Compound; Space group; Case; Theory; Result; observed
ZnGaAlO₄; #74; biaxially strained by +3% in the (100) plane; DFT (r2SCAN); "cell length a 5.658 Å; unit-cell edge length b 6.021 Å; lattice parameter c 8.479 Å; theoretical density 5.199 g/cm3; mean nearest-neighbour distance 1.957 Å; shortest O–X distance (X in the first shell) 1.930 Å"; -
HfMoS4; P-6m2; -0.5% biaxial strain in the (0001) plane; PBE+D3(BJ); "cell length a 3.308 Å; lattice parameter c 12.04 Å; theoretical density 5.861 g/cm3; mean nearest-neighbour distance 2.470 Å; shortest S–X distance (X in the first shell) 2.436 Å; longest S–neighbour distance in the first coordination sphere 2.503 Å"; -
Fe3NiB2; Fmm2; -3% uniaxial strain along [001]; DFT (PBEsol); "cell length a 4.218 Å; unit-cell edge length b 7.083 Å; lattice parameter c 6.880 Å; theoretical density 8.008 g/cm3; mean nearest-neighbour distance 2.116 Å; shortest Fe–X distance (X in the first shell) 2.106 Å"; -
Y3VO7; C2221; -; PBE+U; "cell length a 7.524 Å; unit-cell edge length b 10.37 Å; lattice parameter c 7.312 Å"; -
WMo2; Fmmm; +1% uniaxial strain along [001]; DFT (PBEsol); "cell length a 3.133 Å; unit-cell edge length b 4.420 Å; lattice parameter c 13.47 Å; theoretical density 13.38 g/cm3; mean nearest-neighbour distance 2.709 Å; shortest W–X distance (X in the first shell) 2.709 Å"; -
ordered CdS₀.₂₅Se₀.₂₅Te₀.₅; #6; -; DFT (PBEsol); "cell length a 7.200 Å; unit-cell edge length b 4.400 Å; lattice parameter c 7.609 Å; theoretical density 5.620 g/cm3; mean nearest-neighbour distance 2.624 Å; ∠(a, c) of the conventional cell 90.04 deg"; -
ordered Si₀.₅Ge₂.₅N₄; #6; -; DFT (LDA); "cell length a 7.946 Å; unit-cell edge length b 3.043 Å; lattice parameter c 7.960 Å; theoretical density 5.007 g/cm3; mean nearest-neighbour distance 1.801 Å; ∠(a, c) of the conventional cell 119.9 deg"; -
CrBr3; R-3; -1.5% uniaxial strain along [1-100]; rev-vdW-DF2; "cell length a 6.257 Å; lattice parameter c 18.27 Å; theoretical density 4.649 g/cm3; mean nearest-neighbour distance 2.497 Å; shortest Br–X distance (X in the first shell) 2.496 Å; longest Br–neighbour distance in the first coordination sphere 2.507 Å"; "unstrained CrBr3 (R-3): density = 4.63 g/cm³; unstrained CrBr3 (hexagonal cell, R-3): a = 6.26, c = 18.2 Å"
Hf₂TaS₅Se; #156; uniaxial [1-100] strain of +1%; PBE+D3(BJ); "cell length a 3.551 Å; lattice parameter c 17.43 Å; theoretical density 6.822 g/cm3; mean nearest-neighbour distance 2.527 Å; shortest Ta–X distance (X in the first shell) 2.493 Å; longest Ta–neighbour distance in the first coordination sphere 2.626 Å"; -
ordered BiSbSe₁.₅Te₁.₅; #8; -; PBE+D3(BJ); "cell length a 14.96 Å; unit-cell edge length b 4.130 Å; lattice parameter c 9.641 Å; theoretical density 7.153 g/cm3; mean nearest-neighbour distance 2.804 Å; ∠(a, c) of the conventional cell 93.34 deg"; -
MgHfSi₂O₇; #5; biaxially strained by +2.4% in the (010) plane; DFT (PBE); "cell length a 6.737 Å; unit-cell edge length b 8.344 Å; lattice parameter c 4.875 Å; theoretical density 4.627 g/cm3; mean nearest-neighbour distance 1.726 Å; shortest Hf–X distance (X in the first shell) 2.041 Å"; -
Fe₃Co₃Mg₂C₂; #99; uniaxial [110] strain of +1%; DFT (PBEsol); "cell length a 3.763 Å; lattice parameter c 7.503 Å; theoretical density 6.519 g/cm3; mean nearest-neighbour distance 2.025 Å; shortest Co–X distance (X in the first shell) 1.866 Å; longest Co–neighbour distance in the first coordination sphere 1.881 Å"; -
ordered W₀.₅Mo₀.₅SSe; #187; uniaxial [1-100] strain of +0.75%; PBE+D3(BJ); "cell length a 3.228 Å; lattice parameter c 12.45 Å; theoretical density 7.455 g/cm3; mean nearest-neighbour distance 2.467 Å; shortest Mo–X distance (X in the first shell) 2.514 Å; longest Mo–neighbour distance in the first coordination sphere 2.519 Å"; -
K₈LiAlP₄; #12; biaxially strained by +0.5% in the (010) plane; DFT (PBE); "cell length a 18.34 Å; unit-cell edge length b 5.680 Å; lattice parameter c 9.966 Å; theoretical density 1.527 g/cm3; mean nearest-neighbour distance 2.845 Å; shortest P–X distance (X in the first shell) 2.202 Å"; -
ordered Sn₀.₅Si₀.₅O₂; #3; -; DFT (PBEsol); "cell length a 5.739 Å; unit-cell edge length b 5.274 Å; lattice parameter c 8.401 Å; theoretical density 4.171 g/cm3; mean nearest-neighbour distance 1.719 Å; ∠(a, c) of the conventional cell 98.12 deg"; -
AlInO2Se; P2/m; at 10 GPa; DFT (PBEsol); "cell length a 3.828 Å; unit-cell edge length b 3.355 Å; lattice parameter c 5.661 Å; theoretical density 6.123 g/cm3; mean nearest-neighbour distance 1.990 Å; ⟨dNN⟩ (Al site, 2-fold coordination) 1.754 Å"; -
8H-SiC; -; biaxially strained by +2% in the (0001) plane; DFT (PBEsol); "cell length a 3.143 Å; lattice parameter c 20.07 Å; theoretical density 3.104 g/cm3; mean nearest-neighbour distance 1.894 Å; shortest Si–X distance (X in the first shell) 1.892 Å; longest Si–neighbour distance in the first coordination sphere 1.917 Å"; "unstrained SiC (8H, P63mc): a = 3.078, c = 20.108 Å; unstrained SiC (α (6H), P63mc): density = 3.2 g/cm³"
HgZnSiSe₄; #82; -; DFT (PBE); "cell length a 6.000 Å; lattice parameter c 10.47 Å; theoretical density 5.376 g/cm3; mean nearest-neighbour distance 2.391 Å"; -
tetrataenite (NiFe); -; biaxially strained by -1.5% in the (001) plane; DFT (PBEsol); "cell length a 2.429 Å; lattice parameter c 3.584 Å; theoretical density 8.990 g/cm3; mean nearest-neighbour distance 2.429 Å; shortest Ni–X distance (X in the first shell) 2.429 Å; longest Ni–neighbour distance in the first coordination sphere 2.483 Å"; unstrained NiFe (tetrataenite, P4/mmm): a = 2.533, c = 3.582 Å (X-ray diffraction), density = 8.275 g/cm³ (calculated from cell)
ordered Al₀.₅In₁.₅O₃; #146; biaxially strained by +0.8% in the (0001) plane; DFT (PBE); "cell length a 5.427 Å; lattice parameter c 14.15 Å; theoretical density 6.450 g/cm3; mean nearest-neighbour distance 2.026 Å; shortest Al–X distance (X in the first shell) 1.947 Å; longest Al–neighbour distance in the first coordination sphere 2.014 Å"; -
α-PbO; #129; biaxially strained by +2.25% in the (001) plane; rev-vdW-DF2; "cell length a 4.123 Å; lattice parameter c 4.854 Å; theoretical density 8.982 g/cm3; mean nearest-neighbour distance 2.362 Å; shortest Pb–X distance (X in the first shell) 2.362 Å; longest Pb–neighbour distance in the first coordination sphere 2.362 Å"; "unstrained PbO (litharge (red, α, B10 type), P4/nmm): a = 3.96 Å; unstrained PbO (litharge, tetragonal, P4/nmm): density = 9.334 g/cm³ (X-ray)"
Cd2HfSnO6; I4/m; -; DFT (PBE); "cell length a 5.677 Å; lattice parameter c 8.037 Å; theoretical density 7.925 g/cm3; mean nearest-neighbour distance 2.131 Å"; -
AsFeO3; R3m; -; DFT (PBE); "cell length a 5.600 Å; lattice parameter c 7.403 Å; theoretical density 4.429 g/cm3; mean nearest-neighbour distance 1.867 Å; shortest O–X distance (X in the first shell) 1.850 Å; longest O–neighbour distance in the first coordination sphere 1.936 Å"; -
Pd4GeSi; P-6m2; at 2.5 GPa; DFT (PBEsol); "cell length a 4.200 Å; lattice parameter c 5.515 Å; theoretical density 10.38 g/cm3; mean nearest-neighbour distance 2.524 Å"; -
TiP; P63/mmc; -; DFT (PBEsol); "cell length a 3.454 Å; lattice parameter c 11.61 Å; theoretical density 4.366 g/cm3; mean nearest-neighbour distance 2.438 Å"; a = 3.499 Å (AsTi type), density = 4.08 g/cm³ (hexagonal, 298 K)
Ti₃C₂Ge MAX phase; -; -; DFT (PBEsol); "cell length a 3.067 Å; lattice parameter c 17.71 Å; theoretical density 5.529 g/cm3; mean nearest-neighbour distance 2.202 Å; shortest Ge–X distance (X in the first shell) 2.729 Å; longest Ge–neighbour distance in the first coordination sphere 3.067 Å"; a = 3.08, c = 17.76 Å (MAX phase), density = 5.55 g/cm³
Pd₃Rh₃SbBi₅; #8; -; DFT (PBE); "cell length a 13.56 Å; unit-cell edge length b 4.247 Å; lattice parameter c 9.246 Å; theoretical density 11.23 g/cm3; mean nearest-neighbour distance 2.773 Å; ∠(a, c) of the conventional cell 94.96 deg"; -
quartz (SiO₂); #154; uniaxial [0001] strain of -1%; DFT (PBEsol); "cell length a 4.965 Å; lattice parameter c 5.398 Å; theoretical density 2.598 g/cm3; mean nearest-neighbour distance 1.621 Å; shortest O–X distance (X in the first shell) 1.621 Å; longest O–neighbour distance in the first coordination sphere 1.624 Å"; "unstrained SiO2 (quartz, P3121): a = 4.913, c = 5.405 Å (298 K); unstrained SiO2 (α-quartz, P3121): density = 2.649 g/cm³ (293 K, X-ray density)"
Mg2CrMn2O8; Pmn21; -; PBE+U; "cell length a 5.830 Å; unit-cell edge length b 5.025 Å; lattice parameter c 9.445 Å"; -
SnZnO2; Pmma; -; rVV10; "cell length a 5.577 Å; unit-cell edge length b 5.593 Å; lattice parameter c 4.682 Å; theoretical density 4.914 g/cm3; mean nearest-neighbour distance 2.088 Å"; -
ordered Li₃OCl₀.₅Br₀.₅; #123; biaxially strained by +2% in the (001) plane; DFT (r2SCAN); "cell length a 3.980 Å; lattice parameter c 7.707 Å; theoretical density 2.571 g/cm3; mean nearest-neighbour distance 2.114 Å; shortest Li–X distance (X in the first shell) 1.893 Å; longest Li–neighbour distance in the first coordination sphere 1.990 Å"; -
Ti₄C₃N; #166; -; DFT (PBEsol); "cell length a 3.023 Å; lattice parameter c 29.58 Å; theoretical density 5.139 g/cm3; mean nearest-neighbour distance 2.122 Å; shortest N–X distance (X in the first shell) 2.147 Å; longest N–neighbour distance in the first coordination sphere 2.147 Å"; -